First-principles data

With DFT (PBEsol), we obtain for In2Ga2NSb3 (P3m1) (+3.6% shear strain between [11-20] and [0001]) a lowest optical phonon at the zone centre (negative if imaginary) of 24.56 cm⁻¹.

With DFT (PBEsol), we obtain for BaCa2I2Br4 (C2) (remark: doubtful) a hole mass (harmonic mean over directions) of 3.044 m_e.

With MS2, we obtain for CsMgBeF5 (P1) (remark: doubtful: it includes the strain energy of another functional's geometry) a formation energy of -3.22 eV per atom.

Calculations on LaIrZn (P-6m2) with PET-OMat-S (machine-learned potential) yield a formation energy of -0.56 eV per atom.

Calculations on Hf2Ti2C3 (I4/mmm) with hybrid DFT (HSE06) yield a density of states within about 0.2 eV of the Fermi level of 0.323 states/eV per atom.

Calculations on MgAl2O4 (R3m) with hybrid DFT (HSE06) yield a calculated smallest direct gap of 6.486 eV.

Calculations on CoIr3Sb4Te4 (R3) with DFT-LDA yield a calculated band gap of 0.52 eV.

With hybrid DFT (HSE06), we obtain for LaPtNiZn (R3m) (remark: doubtful: differences from other cells or methods may come from unequal k-meshes, smearings or other settings; without LO-TO splitting) a highest zone-center phonon frequency of 216 cm⁻¹.

With DFT (r2SCAN), we obtain for Au5Ag (P4/mmm) (on the lattice of Au5Cu) a mean distance to the nearest neighbour of 2.843 Å and a mean distance from the Ag site to its 12 nearest neighbours of 2.848 Å.

Calculations on Ba2V2Se2OF2 (I4/mmm) with DFT (PBEsol) (remark: not the ground state; doubtful: it relaxed to a cell whose proportions differ from the given one's by over 8%; without LO-TO splitting) yield a highest zone-center phonon frequency of 454 cm⁻¹.

Calculations on CsHgInBr6 (P312) with hybrid DFT (HSE06) yield a calculated band gap of 3.37 eV.

Calculations on Nb (Fddd) (at 3 GPa) with WC yield a density of states within about 0.2 eV of the Fermi level of 1.083 states/eV per atom and a mean Fermi velocity of 5.755 10⁵ m/s.

With MACE-MPA-0+D3(BJ) (machine-learned potential), we obtain for SrRuTeO6 (P312) a shear modulus (Hill average) of 38.58 GPa, a Young's modulus (Hill average) of 100.8 GPa, an elastic constant C11 of 180.9 GPa, an elastic constant C12 of 92.98 GPa, an elastic constant C13 of 50.05 GPa and an elastic constant C33 of 95.78 GPa.

Calculations on ordered Hf0.5Zr1.5Ag (P4mm) with DFT (r2SCAN) yield a lowest optical phonon at the zone centre (negative if imaginary) of 68.55 cm⁻¹.

Calculations on MnCd3Te4 (P-43m) with hybrid DFT (HSE06) (remark: not the ground state) yield a calculated band gap of 1.56 eV.

With DFT (r2SCAN), we obtain for MgAgAl4 (C2/m) (remark: without LO-TO splitting) a highest zone-center phonon frequency of 314 cm⁻¹.

Calculations on TiIrGe (P-6m2) with hybrid DFT (HSE06) yield a bulk modulus of 220 GPa.

Calculations on Zn5SSe2Te2 (R3m) with DFT (r2SCAN) yield a hole mass (harmonic mean over directions) of 0.275 m_e.

With hybrid DFT (HSE06), we obtain for MnFePt4Ni4 (P2/m) (remark: not the ground state) a formation energy of -0.16 eV per atom.

Calculations on MgLaCuGa2 (I-4m2) with DFT (r2SCAN) yield a resistivity from phonons at 300 K (in the basal plane) of 22.25 μΩ cm, a resistivity from phonons at 300 K (along c) of 17.96 μΩ cm, an electron-phonon coupling constant λ of 0.416 and an electrons' mean free path at 300 K of 7.875 nm.

Calculations on HfTiSi (P4/nmm) (+0.8% uniaxial strain along [110]) with DFT (PBEsol) yield a density of states within about 0.2 eV of the Fermi level of 0.819 states/eV per atom, an energy relative to the unstrained cell of 0.723 meV/atom and a uniaxial stress, positive in tension of 1.759 GPa.

Calculations on FrCsAt2 (P4/mmm) (-1.6% biaxial strain in the (001) plane) with DFT (r2SCAN) yield a strain normal to the (001) plane of 0.948 %.

With HSE12, we obtain for TiRuCu4 (F-43m) a volume of 12.6 Å³ per atom.

Calculations on SrSnSeO6 (P312) with PBE0-1/3 yield a bulk modulus of 112 GPa.